Computed values

| formula | system | functional | remark | electron barrier shift (positive for an increase in effective work function) [eV] |
|---|---|---|---|---|
| C on O's site in a stack of amorphous HfO2 between TiN(001) electrodes | d = 2.3 Å from the electrode's outermost plane, interface 1, 2 Hf + 1 Ti coordination, 8.6×10¹³ cm^-2 | LAK | one site in one model; includes another atom's leaving its site; includes a wider rearrangement of the stack; another form of the defect shifts it differently; only its sign was checked against measurements | 0.46 |